First-principles data

- AlCuOSe in P4/nmm, electron carriers: r2SCAN + spin-orbit coupling (remark: The undoped crystal's own electrons and holes change the coefficient by 10 μV/K or more up to 10²¹ per cm³ at 300 K, up to 10²¹ at 600 K and up to 10²¹ at 900 K, and the second set's often at heavier doping and lower temperature too. Those values, of which some even have their sign reversed, hang on the overlap, and on giving electrons and holes the same relaxation time. r2SCAN can close a real gap. HSE06 gives these bands no gap) Seebeck coefficient (1e+18 cm⁻³ doping, 900 K) 49 μV K⁻¹, Seebeck coefficient (1e+19 cm⁻³ doping, 900 K) 49 μV K⁻¹, Seebeck coefficient (1e+20 cm⁻³ doping, 900 K) 47 μV K⁻¹, Seebeck coefficient (1e+21 cm⁻³ doping, 900 K) 16 μV K⁻¹
- CuFNb$_2$O$_6$Sr in I$\bar{4}$m2, valence-band holes: r2SCAN + spin-orbit coupling (remark: The undoped crystal's own electrons and holes change the coefficient by 10 μV/K or more up to 10²⁰ per cm³ at 300 K, up to 10²¹ at 600 K and up to 10²¹ at 900 K, and the second set's often at heavier doping and lower temperature too. Those values, of which some even have their sign reversed, hang on the gap, and on giving electrons and holes the same relaxation time. r2SCAN usually makes a gap too narrow. HSE06 gives these bands a gap of 1.28 eV; The holes are so heavy that they may hop rather than move in bands, which the calculation assumes) Seebeck coefficient (1e+18 cm⁻³ doping, 900 K) -165 μV K⁻¹, Seebeck coefficient (1e+19 cm⁻³ doping, 900 K) -166 μV K⁻¹, Seebeck coefficient (1e+20 cm⁻³ doping, 900 K) -170 μV K⁻¹, Seebeck coefficient (1e+21 cm⁻³ doping, 900 K) -68 μV K⁻¹
- CsGaS2-mC16 in C2/c, electrons: r2SCAN + spin-orbit coupling Seebeck coefficient (1e+18 cm⁻³ doping, 900 K) -740 μV K⁻¹, Seebeck coefficient (1e+19 cm⁻³ doping, 900 K) -541 μV K⁻¹, Seebeck coefficient (1e+20 cm⁻³ doping, 900 K) -344 μV K⁻¹, Seebeck coefficient (1e+21 cm⁻³ doping, 900 K) -151 μV K⁻¹
- barium indium gallium oxide Ba$_2$InGaO$_5$ in Imma, electron carriers: HSE06 + spin-orbit coupling Seebeck coefficient (1e+18 cm⁻³ doping, 900 K) -477 μV K⁻¹, Seebeck coefficient (1e+19 cm⁻³ doping, 900 K) -282 μV K⁻¹, Seebeck coefficient (1e+20 cm⁻³ doping, 900 K) -113 μV K⁻¹
- strontium bismuth vanadium oxide SrBi$_6$V$_4$O$_{20}$ in P$\bar{1}$, valence-band holes: r2SCAN + spin-orbit coupling Seebeck coefficient (1e+18 cm⁻³ doping, 900 K) 742 μV K⁻¹, Seebeck coefficient (1e+19 cm⁻³ doping, 900 K) 544 μV K⁻¹, Seebeck coefficient (1e+20 cm⁻³ doping, 900 K) 345 μV K⁻¹, Seebeck coefficient (1e+21 cm⁻³ doping, 900 K) 141 μV K⁻¹
- BrHK$_2$O in P2$_1$/m, electron carriers: r2SCAN + spin-orbit coupling Seebeck coefficient (1e+18 cm⁻³ doping, 900 K) -528 μV K⁻¹, Seebeck coefficient (1e+19 cm⁻³ doping, 900 K) -332 μV K⁻¹, Seebeck coefficient (1e+20 cm⁻³ doping, 900 K) -151 μV K⁻¹
- K-Au-Bi compound K$_2$AuBi in Cmcm, electron carriers: r2SCAN + spin-orbit coupling (remark: The undoped crystal's own electrons and holes change the coefficient by 10 μV/K or more up to 10¹⁸ per cm³ at 900 K, and the second set's often at heavier doping and lower temperature too. Those values hang on the gap, and on giving electrons and holes the same relaxation time. r2SCAN usually makes a gap too narrow. HSE06 gives these bands a gap of 1.28 eV) Seebeck coefficient (1e+18 cm⁻³ doping, 900 K) -573 μV K⁻¹, Seebeck coefficient (1e+19 cm⁻³ doping, 900 K) -407 μV K⁻¹, Seebeck coefficient (1e+20 cm⁻³ doping, 900 K) -230 μV K⁻¹, Seebeck coefficient (1e+21 cm⁻³ doping, 900 K) -116 μV K⁻¹
- Ba$_2$CaO$_6$Se in Fm$\bar{3}$m, electron carriers: HSE06 + spin-orbit coupling Seebeck coefficient (1e+18 cm⁻³ doping, 900 K) -559 μV K⁻¹, Seebeck coefficient (1e+19 cm⁻³ doping, 900 K) -363 μV K⁻¹, Seebeck coefficient (1e+20 cm⁻³ doping, 900 K) -182 μV K⁻¹, Seebeck coefficient (1e+21 cm⁻³ doping, 900 K) -94 μV K⁻¹
- GeSe (germanium monoselenide) in R$\bar{3}$m, electron carriers: HSE06 + spin-orbit coupling Seebeck coefficient (1e+18 cm⁻³ doping, 900 K) -96 μV K⁻¹, Seebeck coefficient (1e+19 cm⁻³ doping, 900 K) -127 μV K⁻¹, Seebeck coefficient (1e+20 cm⁻³ doping, 900 K) -226 μV K⁻¹, Seebeck coefficient (1e+21 cm⁻³ doping, 900 K) -107 μV K⁻¹
- half-Heusler FeSbTa, electron carriers: HSE06 + spin-orbit coupling Seebeck coefficient (1e+18 cm⁻³ doping, 900 K) -650 μV K⁻¹, Seebeck coefficient (1e+19 cm⁻³ doping, 900 K) -454 μV K⁻¹, Seebeck coefficient (1e+20 cm⁻³ doping, 900 K) -266 μV K⁻¹, Seebeck coefficient (1e+21 cm⁻³ doping, 900 K) -148 μV K⁻¹
- HgMgP$_4$Si$_2$ in I$\bar{4}$, electron carriers: r2SCAN + spin-orbit coupling Seebeck coefficient (1e+18 cm⁻³ doping, 900 K) -639 μV K⁻¹, Seebeck coefficient (1e+19 cm⁻³ doping, 900 K) -443 μV K⁻¹, Seebeck coefficient (1e+20 cm⁻³ doping, 900 K) -263 μV K⁻¹, Seebeck coefficient (1e+21 cm⁻³ doping, 900 K) -120 μV K⁻¹
- tetragonal arsenic(V) oxide, valence-band holes: r2SCAN + spin-orbit coupling (remark: The holes are so heavy that they may hop rather than move in bands, which the calculation assumes) Seebeck coefficient (1e+18 cm⁻³ doping, 900 K) 799 μV K⁻¹, Seebeck coefficient (1e+19 cm⁻³ doping, 900 K) 600 μV K⁻¹, Seebeck coefficient (1e+20 cm⁻³ doping, 900 K) 402 μV K⁻¹, Seebeck coefficient (1e+21 cm⁻³ doping, 900 K) 206 μV K⁻¹